First-principles data

tetragonal BaMg2AuZn (space group I4mm, tetragonal) | MS-B86bl (remark: doubtful: it includes the strain energy of another functional's geometry) | enthalpy of formation: -0.39 eV/atom
tetragonal Ni2Cu2InSn (space group I4mm, tetragonal) | PBEsol | enthalpy of formation: -0.08 eV/atom
monoclinic Cs2SrSn2Se4 (space group C2/m, monoclinic) | PET-MAD-S 1.6 (machine-learned potential) | enthalpy of formation: -1.26 eV/atom
rhombohedral KHCl2 (space group R-3m, rhombohedral) | optPBE-vdW | enthalpy of formation: -1.36 eV/atom
tetragonal MoCu2 (space group I4/mmm, tetragonal) | optB88-vdW | enthalpy of formation: 0.17 eV/atom
cubic Fr2KYI6 (space group Fm-3m, cubic) | SCAN+rVV10 | enthalpy of formation: -1.89 eV/atom
Sc2CoPt3Ag2 (space group Fmmm) | PBEsol | enthalpy of formation: -0.62 eV/atom
Ca3La3AsP2S3 (space group Cm) | r2SCAN | enthalpy of formation: -2.08 eV/atom
monoclinic V3S2Se3Te (space group Cm, monoclinic) | rVV10 | enthalpy of formation: -0.69 eV/atom
orthorhombic Sc2ZrGa (space group Pmmm, orthorhombic) | WC (remark: doubtful: it includes the strain energy of another functional's geometry) | enthalpy of formation: -0.27 eV/atom
tetragonal Ta2Pd3Ag (space group P4mm, tetragonal) | rev-vdW-DF2 (remark: doubtful: it includes the strain energy of another functional's geometry) | enthalpy of formation: -0.24 eV/atom
monoclinic Au2Ag8InSb (space group C2/m, monoclinic) | N12 | enthalpy of formation: -0.06 eV/atom
orthorhombic Fr2Cs6Te3Se (space group Fmm2, orthorhombic) | PBEsol | enthalpy of formation: -1.02 eV/atom
monoclinic Nb8Ni3Ru (space group C2/m, monoclinic) | r2SCAN+rVV10 | enthalpy of formation: -0.08 eV/atom
tetragonal Zr2PdNiCu2In2 (space group P-4m2, tetragonal) | MACE-MPA-0 (machine-learned potential) | enthalpy of formation: -0.40 eV/atom
tetragonal LaGaSiN (space group P4/nmm, tetragonal) | PET-OMat-S (machine-learned potential) | enthalpy of formation: -0.69 eV/atom
monoclinic Lu4Si3GeO14 (space group Pm, monoclinic) | LDA (remark: doubtful: it includes the strain energy of another functional's geometry) | enthalpy of formation: -3.31 eV/atom
monoclinic KLu2NbO6 (space group C2/m, monoclinic) | PBEsol | enthalpy of formation: -3.05 eV/atom
tetragonal VGeP (space group P4/nmm, tetragonal) | vdW-DF-cx (remark: doubtful: it includes the strain energy of another functional's geometry) | enthalpy of formation: -0.34 eV/atom
tetragonal CuGa3Sb2Te2 (space group P-4m2, tetragonal) | PBEsol | enthalpy of formation: -0.17 eV/atom
AgBiO3 (space group C2/m) | BEEF-vdW | enthalpy of formation: -0.66 eV/atom
rhombohedral Sn3Ge4 (space group R-3m, rhombohedral) | LDA (remark: doubtful: it includes the strain energy of another functional's geometry) | enthalpy of formation: 0.06 eV/atom
rhombohedral LiCuHfBr6 (space group R3, rhombohedral) | SevenNet-0 (machine-learned potential) | enthalpy of formation: -1.32 eV/atom
tetragonal PtNiCu2 (space group I-4m2, tetragonal) | PET-OMat-S (machine-learned potential) | enthalpy of formation: -0.08 eV/atom